DFT results

crystal & symmetry & system & theory & remark & defect formation energy [eV] \\
\hline
CaZnSi2N4 & I-4 & neutral Si vacancy (site 1 of 2), 40-atom cell, from the pure elements & HSE06 & doubtful: it includes the strain energy of another functional's geometry & 9.9 \\
Sc$_5$Ge$_2$Te$_2$ & Cmce, orthorhombic & neutral vacant scandium site (14-fold site), 36-atom simulation cell, with respect to the elemental phases & r2SCAN+D3(BJ) & - & 1.6 \\
CuCd$_2$GaTe$_4$ & I$\bar{4}$2m, tetragonal & neutral antisite gallium on the copper sublattice, 32-atom simulation cell, with respect to the elemental phases & HSE06 & doubtful: it includes the strain energy of another functional's geometry & 1.8 \\
Ba$_2$NiCu & R3m, rhombohedral & neutral vacant barium site (site 2 of 2), 28-atom simulation cell, with respect to the elemental phases & SevenNet-l3i5 (machine-learned potential) & - & 1.3 \\
Ca6Pt5Au & Immm & neutral O interstitial, 24-atom cell, from the pure elements & r2SCAN & - & -2.9 \\
YIrZn4 & F-43m & neutral Zn-on-Ir antisite, 24-atom cell, from the pure elements & rev-vdW-DF2 & doubtful: it includes the strain energy of another functional's geometry & 2.6 \\
ordered LaPt$_2$Sn$_{0.5}$Si$_{1.5}$ & P$\bar{4}$m2, tetragonal & neutral antisite lanthanum on the platinum sublattice (site 1 of 3), 30-atom simulation cell, with respect to the elemental phases & rVV10 & doubtful: it includes the strain energy of another functional's geometry & 3.4 \\
Ca$_3$ZnAl$_3$Ge$_2$ & P$\bar{6}$2m, hexagonal & neutral antisite aluminum on the germanium sublattice, 27-atom simulation cell, with respect to the elemental phases & WC & doubtful: it includes the strain energy of another functional's geometry & 1.1 \\
ordered Hf$_{0.5}$Zr$_{0.5}$Ga & C2, monoclinic & neutral oxygen interstitial defect, 32-atom simulation cell, with respect to the elemental phases & LDA & doubtful: it includes the strain energy of another functional's geometry & -5.1 \\
Sr & Im-3m & neutral H interstitial, 32-atom cell, from the pure elements & MACE-MPA-0 (machine-learned potential) & - & -0.7 \\
Ag3TaSSe3 & R3m & neutral Ag interstitial, 32-atom cell, from the pure elements & HSE06 & doubtful: it includes the strain energy of another functional's geometry & 1.8 \\
Mg$_4$RhNi & I422, tetragonal & neutral oxygen interstitial defect, 24-atom simulation cell, with respect to the elemental phases & HSE06 & doubtful: it includes the strain energy of another functional's geometry & -3.4 \\
Cu$_3$AsS$_4$ & P$\bar{4}$3m, cubic & neutral zinc interstitial defect, 32-atom simulation cell, with respect to the elemental phases & HSE06 & doubtful: it includes the strain energy of another functional's geometry & 0.5 \\
Ca6ZnAl & C2/m & neutral Zn interstitial, 32-atom cell, from the pure elements & PET-OMAD-S (machine-learned potential) & - & 0.1 \\
C15 YbNi$_2$ & - & neutral vacant ytterbium site, Ni-rich environment, 24 atoms per supercell & LDA & doubtful & 1.0 \\
Au$_3$Ag & Cmmm, orthorhombic & neutral silver self-interstitial, Au-rich environment, 32 atoms per supercell & HSE06 & doubtful: it includes the strain energy of another functional's geometry & 4.0 \\
Nb$_2$TiSiC$_4$ & P3m1, trigonal & neutral vacant carbon site (next to 4 Nb), 32-atom simulation cell, with respect to the elemental phases & MACE-MPA-0 (machine-learned potential) & - & 0.8 \\
AlOCl & - & neutral vacant aluminum site in a sheet, 24-atom simulation cell, with respect to the elemental phases & PBEsol & - & 10.3 \\
ordered CaPt$_2$Ga$_{1.5}$Al$_{0.5}$ & P$\bar{4}$m2, tetragonal & neutral vacant platinum site (site 2 of 3), 30-atom simulation cell, with respect to the elemental phases & r2SCAN+SOC & doubtful: it includes the strain energy of another functional's geometry & 2.0 \\
TiSi & Cmcm, orthorhombic & neutral oxygen interstitial defect, Ti-rich environment, 24 atoms per supercell & PBEsol & - & -1.6 \\
SnAl2O4 & Ama2 & neutral Sn-on-Al antisite, 42-atom cell, from the pure elements & rMS-RPBEl & doubtful: it includes the strain energy of another functional's geometry & 5.7 \\
Rb$_2$PdF$_2$Cl$_2$ & Cmmm, orthorhombic & neutral chlorine self-interstitial, 28-atom simulation cell, with respect to the elemental phases & r2SCAN & - & 0.4 \\
Ag$_6$Cu$_5$Al & Amm2, orthorhombic & neutral boron interstitial defect, 36-atom simulation cell, with respect to the elemental phases & BEEF-vdW & doubtful: it includes the strain energy of another functional's geometry & 1.8 \\
LaCuO3 & Imma & neutral O vacancy (6-fold site), 40-atom cell, from the pure elements & MACE-MPA-0 (machine-learned potential) & - & 1.4 \\
CaAg$_2$ZnF$_8$ & C2/m, monoclinic & neutral copper interstitial defect, 24-atom simulation cell, with respect to the elemental phases & MACE-MPA-0 (machine-learned potential) & - & -1.2 \\
Mg$_2$Ni$_3$In$_3$ & P6$_3$/mcm, hexagonal & neutral hydrogen interstitial defect, 32-atom simulation cell, with respect to the elemental phases & MACE-MPA-0 (machine-learned potential) & - & -0.1 \\
ordered HfTaSe$_{3.5}$Te$_{0.5}$ & Pm, monoclinic & neutral tantalum self-interstitial, 24-atom simulation cell, with respect to the elemental phases & optB88-vdW & doubtful: it includes the strain energy of another functional's geometry & 0.7 \\
Y$_3$PtGa$_3$ & P$\bar{1}$, triclinic & neutral hydrogen interstitial defect, 28-atom simulation cell, with respect to the elemental phases & r2SCAN & - & -0.7 \\
InGa$_2$AsSb$_2$ & Pm, monoclinic & neutral vacant arsenic site (next to 4 Ga), 24-atom simulation cell, with respect to the elemental phases & BEEF-vdW & doubtful: it includes the strain energy of another functional's geometry & 2.2 \\
YbIr$_2$ & Fd$\bar{3}$m, cubic & neutral nitrogen interstitial defect, Ir-rich environment, 24 atoms per supercell & MACE-MPA-0 (machine-learned potential) & - & 0.8 \\
KMgH9C2O10 & P-1 & neutral H interstitial, 46-atom cell, from the pure elements & r2SCAN & doubtful: it includes the strain energy of another functional's geometry & 2.5 \\
BaPdBiSb & P2$_1$/m, monoclinic & neutral vacant barium site, 32-atom simulation cell, with respect to the elemental phases & PBEsol & - & 3.5 \\